Computed values

Cu2Al3 (space group P-3m1), biaxial ε∥ = +1.6%, (0001) plane by DFT-LDA -> electronic density of states near the Fermi level (within about 0.2 eV) 0.272 states/eV per atom, strain energy Es 6.214 meV atom⁻¹, average in-plane normal stress (+ tensile, − compressive) 4.026 GPa
ordered CGe0.5Si2.5 (space group Cm) by DFT-LDA -> electronic density of states near the Fermi level (within about 0.2 eV) 0.251 states/eV per atom